Computed values

crystal  system  theory  remark  effective Hubbard correlation energy U of the defect at charge -1 [eV]
V_C near the interface of SiO$_{2}$ on the 4H polytype of SiC, (1-100) face  0.2 Å into the 4H-SiC from interface 1, at a site bonded to 1 O + 3 Si  r²SCAN  one site in one model; the defect moves or rebonds away from this site; its rebonding leaves an atom further out short of a bond; not converged with the cell's size; the same calculation in HSE06 missed its lab check  -0.02